crystal & space group & system & functional & magnetic moment [μB/atom] \\
\hline
thortveitite-type cobalt pyrophosphate & - & spins parallel & N12-SX & 0.55 \\
Ir$_{5}$Co intermetallic & Amm2 & spins up-up-down-down & BLYP & 0.00 \\
FeNi$_{4}$Zn$_{3}$ intermetallic & P4/mmm & +2% biaxial strain in the (001) plane, other dimensions held & DFT (PBEsol) & 0.43 \\
Mn3FeCo4 & Pmmm & - & DFT (PBEsol) & 2.10 \\
Ru$_{3}$Co$_{2}$Rh$_{3}$ intermetallic & Pmm2 & - & r2SCAN meta-GGA & 0.60 \\
ReW$_{3}$S$_{7}$Te & P3m1 & - & DFT-LDA & 0.00 \\
HfV$_{2}$SSe$_{5}$ & P3m1 & on the lattice of HfZr2SSe5 & HSE12 & 0.25 \\
VNi$_{2}$Se$_{6}$ (vanadium nickel selenide) & C2/m & - & HSE12s & 0.17 \\
FePtGa2 & P4/mmm & - & DFT-LDA & 0.08 \\
Ta$_{2}$WMoCo$_{8}$ intermetallic & P3m1 & - & BEEF-vdW & 0.55 \\
Fe$_{3}$N$_{2}$ (iron nitride) & I4/mmm & spins alternating (110) planes & DFT (PBEsol) & 0.00 \\
manganese aluminum & Pm$\bar{3}$m & +1.5% uniaxial strain along [111], other dimensions held & PBEsol+SOC & 0.94 \\
UPt$_{2}$In intermetallic & I4/mmm & +2% biaxial strain in the (001) plane & DFT (PBEsol) & 0.00 \\
GeNi$_{6}$Ga & P4/mmm & - & DFT (PBEsol) & 0.10 \\
Nb4CrFe3 & P4/mmm & - & r2SCAN meta-GGA & 0.51 \\
Co$_{3}$NiCu$_{2}$ intermetallic & P4mm & +0.5% biaxial strain in the (001) plane & SCAN+rVV10 & 1.01 \\
Cu$_{3}$TeO$_{3}$F$_{3}$ & R3 & - & r²SCAN+rVV10 & 0.20 \\
RhCo intermetallic & C2/m & - & vdW-DF-cx & 0.80 \\
MnFe$_{5}$GeGa & Amm2 & +1.5% uniaxial strain along [010] & HSE06 hybrid DFT & 2.33 \\
IrNi$_{5}$ intermetallic & C2/m & -1.6% uniaxial strain along [001] & r2SCAN meta-GGA & 0.78 \\
iron oxychloride & P2/c & on the lattice of FeOBr & rVV10+SOC & 0.00 \\
Pt$_{2}$CoSi (platinum cobalt silicide) & Fmmm & - & r2SCAN meta-GGA & 0.42 \\
Mo2Re2S3Te5 & P3m1 & at 1.5 GPa & r²SCAN+rVV10 & 0.11 \\
dimanganese nitride & P4$_{2}$/mnm & - & PBEsol+SOC & 1.47 \\